DFT results

* HfO₂(1̄11) (monoclinic, hydroxylated, terminal OH 2.3/nm², bridging OH 2.3/nm²), band of the O-H stretch of hydrogen-bonded OH bonded to two Hf (the 2nd highest in wavenumber of 3 such; one mode per cell) at the reacting site after the step O-H* + TiCl4 → O-TiCl3* + HCl, in-plane cell area of 1.3 nm²: r²SCAN+rVV10 (remark: such values missed their lab check in r2SCAN+rVV10; the product may have lower forms; rough for a hydrogen-bonded group) Morse estimate of the anharmonic vibrational wave number 2982 cm^-1
* α-cristobalite SiO2(101) with 4.9 single silanols per nm², band of the O-H stretch of weakly hydrogen-bonded OH bonded to Si (one mode per cell) at the reacting site after the step Y-O-H* + HfCl4 → Y-O-HfCl3* + HCl (earlier: YCp3 binds at O-H and loses Cp as CpH, then H2O replaces the grafted group's Cp with OH, releasing CpH (twice)), 1.6 nm² cell: r²SCAN+rVV10 (remark: such values missed their lab check in r2SCAN+rVV10; one OH had gained or lost an atom beforehand, which the equation doesn't show; the product may have lower forms; rough for a hydrogen-bonded group) Morse estimate of the anharmonic vibrational wave number 3560 cm^-1
* ZB ZnS(110) at a coverage of 1 H₂S per top-layer Zn (2/3 as H₂S*, 1/3 as SH* + H*), band of the S-H stretch of weakly hydrogen-bonded SH bonded to three Zn (one mode per cell) at the reacting site after the step S-H* + HfCl4 → S-HfCl3* + HCl, in-plane cell area of 1.2 nm²: r²SCAN+rVV10 (remark: the product may have lower forms; rough for a hydrogen-bonded group) Morse estimate of the anharmonic vibrational wave number 2191 cm^-1
* β-Si₃N₄(0001) with NH₂ and NH coverages of 6.0 and 6.0 nm⁻², band of the symmetric N-H stretch of weakly hydrogen-bonded NH2 bonded to Hf and Si (2 modes per cell) at the reacting site after the step N-H* + N-Hf(NH2)3* → (N)2Hf(NH2)2* + NH3 (earlier: HfCl4 binds at N-H and loses Cl as HCl, then NH3 replaces the grafted group's Cl with NH2, releasing HCl (three times)), in-plane cell area of 1.5 nm²: r²SCAN+rVV10 (remark: such values missed their lab check in r2SCAN+rVV10; the product may have lower forms; rough for a hydrogen-bonded group) Morse estimate of the anharmonic vibrational wave number 3265 cm^-1
* hydroxylated MgO(111), bridging OH density 13.1/nm², band of the O-H stretch of hydrogen-bonded OH bonded to three Mg (the higher in wavenumber of 2 such; one mode per cell) at the reacting site after the step O-H* + Hf(NMe2)4 → O-Hf(NMe2)3* + HNMe2, in-plane cell area of 0.9 nm²: r²SCAN+rVV10 (remark: such values missed their lab check in r2SCAN+rVV10; the product may have lower forms; rough for a hydrogen-bonded group) Morse estimate of the anharmonic vibrational wave number 3398 cm^-1